{"compound": "Co2Si-type Pd2Sn", "system": "DFT-r2SCAN optimised structure, b_0 < a_0 < c_0", "method": "r2SCAN + spin-orbit coupling + Boltzmann transport with a constant mean free path", "remark": "the same calculation in r2SCAN missed its lab check", "apparent carrier density from the size of the mean Hall coefficient at 295 K [×10²² cm⁻³]": 6.13, "Hall mobility at 295 K per nm of mean free path [cm²/(V s)]": 0.709}
{"compound": "reaction TaBr5(g) + 13/4 SiHCl3(g) + 13/4 H2(g) → TaSi2(s) + 5/4 SiBr4(g) + 39/4 HCl(g)", "method": "r2SCAN+rVV10//rev-vdW-DF2", "remark": "this method missed its lab check, putting depositions too far uphill", "electronic reaction energy [eV]": 6.66, "reaction free energy with each gas at 1 bar (200 °C) [eV]": 4.40, "reaction free energy with each gas at 1 bar (300 °C) [eV]": 3.94, "reaction free energy with each gas at 1 bar (400 °C) [eV]": 3.49}
{"compound": "ZnF2(110) with one added ZnF2 unit", "system": "reaction Zn(CH3)2* → Zn(CH3)2(g) at the added Zn atom (originally bonded to 5 F), 1.65 nm² cell", "method": "ωB97M-V//r2SCAN+rVV10", "remark": "not checked against measurements; a state may be metastable", "desorption energy of the etch product [eV]": 0.90}
{"compound": "amorphous In-Ga-Zn-O (In:Ga:Zn = 3:1:1)", "system": "O atom (bonded to 1 In and 3 Zn; 3.78 Å from the defect) at an O vacancy (charge 0; the missing O was bonded to 2 In and 1 Zn; nearest metals In at 1.7 Å, Zn at 1.8 Å, In at 1.9 Å, In at 3.3 Å and Zn at 3.3 Å)", "method": "r²SCAN", "remark": "not checked against measurements; a learned potential made the glass; it may ionize in a larger cell; includes a lasting rearrangement of the glass; with the core hole its sign may differ", "initial-state O 1s binding-energy shift (relative to its element's mean in the defect-free film) [eV]": -0.17, "initial-state O 1s binding-energy shift (relative to the same atom without the defect) [eV]": -0.02}
{"compound": "amorphous-phase InGaZnO4", "system": "O atom (bonded to 3 In; 3.22 Å from the defect) at interstitial H (charge -1; as H on metal; nearest metals In at 1.8 Å, Zn at 2.0 Å, In at 2.2 Å, In at 2.7 Å and Zn at 2.8 Å)", "method": "r²SCAN", "remark": "not checked against measurements; a learned potential made the glass; usually not the lowest form at this charge; without the cell's charged background, about 0.2 eV higher per unit of positive charge; with the core hole its sign may differ", "initial-state O 1s binding-energy shift (relative to its element's mean in the defect-free film) [eV]": -0.52, "initial-state O 1s binding-energy shift (relative to the same atom without the defect) [eV]": -0.14}
{"compound": "amorphous In-Ga-Zn oxide (In:Ga:Zn = 10:1:1)", "system": "Ga atom (bonded to 6 O at 1.92 to 2.27 Å), defect-free, quenched sample 3", "method": "r2SCAN with semicore states", "remark": "such values missed their lab check; a learned potential made the glass", "quadrupole coupling C_Q of ⁷¹Ga [MHz]": 20.2}
{"compound": "a-SiO2 (4.1 OH/nm²) bearing O-WF5* from O-H* + WF6 → O-WF5* + HF", "system": "H2 adsorbed, supercell area 1.45 nm², p_gas = 10 Pa", "method": "transition-state theory on HSE06-D3(BJ)//r2SCAN+rVV10", "remark": "not checked against measurements; one patch of a glass that a learned potential made; the reference surface relaxed to a lower form; the slab has a lower form", "log10 of the equilibrium fractional coverage by the intact molecule, ignoring reactions (250 °C)": -7.6}
{"compound": "SiO2-covered Si(001) (model #2)", "system": "O atom (bonded to 1 H at 0.96 Å and 1 Si at 1.61 Å with an angle of 124°; 3.3 Å into the amorphous SiO2 from the interface) in a stack", "method": "PBEsol ΔSCF on HSE06 geometries", "remark": "atoms' shifts narrowly missed their lab check; one small model of the interface", "core-level O 1s binding-energy shift (relative to the mean line inside the amorphous SiO2) [eV]": -0.21, "initial-state part of the O 1s shift (relative to the mean line inside the amorphous SiO2) [eV]": -0.38, "final-state (screening) part of the O 1s shift (relative to the mean line inside the amorphous SiO2) [eV]": 0.17}
{"compound": "ferroelectric o-phase (Pca21) Hf0.5Zr0.5O2 (001) layer between two grounded Mo (110) contacts", "system": "8 cation planes thick, ordered alloy, bcc Mo strained to fit the film, abrupt single-domain model, polarization counted from cubic fluorite, with Nb in place of all the outermost cations and 1/2 O added for each outermost cation at its top interface, polarized away from the top interface, planes counted from the interface that the polarization points away from", "method": "r2SCAN+rVV10", "remark": "not checked against measurements", "out-of-plane polar cation-anion offset in cation plane 1 [Å]": 0.00, "out-of-plane polar cation-anion offset in cation plane 2 [Å]": 0.24, "out-of-plane polar cation-anion offset in cation plane 3 [Å]": 0.26, "out-of-plane polar cation-anion offset in cation plane 4 [Å]": 0.26, "out-of-plane polar cation-anion offset in cation plane 5 [Å]": 0.27, "out-of-plane polar cation-anion offset in cation plane 6 [Å]": 0.27}
{"compound": "bixbyite In2O3", "space_group": "Ia-3", "system": "Zn on In's site next to a vacancy of In, charge -1, spin 1/2, on the In site with 6 O at a mean 2.18 Å and the In site with 6 O at a mean 2.19 Å, about C1 symmetry, nucleus: In with 6 O at 2.14 to 2.35 Å, 3.21 Å from the atom with the most spin", "method": "HSE", "remark": "the isotropic part lacks core polarization", "isotropic ¹¹⁵In hyperfine coupling a [MHz]": -36.8, "axial ¹¹⁵In hyperfine coupling b (A∥ = a + 2b) [MHz]": -0.65}
{"compound": "gaseous SiF(OH)2", "system": "name: fluorodihydroxosilicon", "method": "ωB97X-D3(BJ)", "zero-point energy [eV]": 0.839, "lowest harmonic wavenumber [cm-1]": 163, "highest harmonic wavenumber [cm-1]": 3917}
{"compound": "clean Ir(111) surface", "system": "C atom (in C14H17Ru; bonded to H, 2 C and Ru; one of 7 alike) of the adsorbed product of the step Ru(EtCp)2 → C14H17Ru* + H* (Ru(EtCp)2 dissociates at a C-H bond of an ethyl's CH3), surface coverage 0.98 nm⁻²", "method": "r2SCAN on r2SCAN+rVV10 geometries", "remark": "the product may have lower forms", "Bader charge of C (ground state) [e]": -0.16, "range of the initial-state C 1s shifts over the like atoms (highest less lowest) [eV]": 0.17}
{"compound": "CaPd2As2", "space_group": "#139", "system": "relaxed using the r2SCAN functional", "method": "HSE06 + Boltzmann transport with a constant relaxation time", "remark": "the same calculation in r2SCAN missed its lab check on Hall coefficients for a constant mean free path", "ordinary weak-field Hall coefficient at 295 K (negative if electron-like) (field along a) [×10⁻¹⁰ m³/C]": -0.591, "ordinary weak-field Hall coefficient at 295 K (negative if electron-like) (field along c) [×10⁻¹⁰ m³/C]": -0.323, "ordinary weak-field Hall coefficient at 295 K (negative if electron-like) (averaged over directions) [×10⁻¹⁰ m³/C]": -0.502}
{"compound": "Mo substituting for Rh at the Σ3 (111)[1-10] symmetric tilt grain boundary in RhAl with the CsCl structure", "system": "site of lowest segregation energy, one solute atom per 0.61 nm²", "method": "r²SCAN", "shortest Mo-Al distance from the solute [Å]": 2.72, "shortest Mo-Rh distance from the solute [Å]": 3.13, "Hirshfeld magnetic moment of the Mo solute [μB]": 0.00, "Voronoi volume of the Mo solute [Å³]": 16.4}
{"compound": "Ru_Ti at the (131) twin boundary in C54 TiSi2", "system": "Γ = 1/0.73 atoms/nm², orthorhombic axes labelled so that a < b < c", "method": "RPBE", "remark": "not checked against measurements", "Rice-Wang change in the work of separation per solute atom (negative if embrittling) (solute at its most stable site on either fracture surface) [eV]": -0.63}
{"compound": "reaction of H3PO4 with Ge(OH)F2–OGe(OH)3 (model compound for GeO2) that cleaves the Ge–O linkage in aqueous solution", "system": "extra explicit waters: 3, etchant: 1 M, mechanism: associative", "method": "PBE0-D3(BJ)/SMD//B3LYP-D4", "remark": "this method missed its lab check", "Gibbs energy of the reactant complex relative to the separated reactants (25 °C) [kJ/mol]": -2.9, "Gibbs energy of the first transition state relative to the separated reactants (Ge-O forms, 25 °C) [kJ/mol]": 8.5, "Gibbs energy of the first intermediate relative to the separated reactants (adduct, 25 °C) [kJ/mol]": -12.9, "Gibbs energy of the second transition state relative to the separated reactants (Ge-O forms, 25 °C) [kJ/mol]": 6.8, "Gibbs energy of the second intermediate relative to the separated reactants (adduct, 25 °C) [kJ/mol]": -6.2, "Gibbs energy of the third transition state relative to the separated reactants (H transfer, 25 °C) [kJ/mol]": 4.6}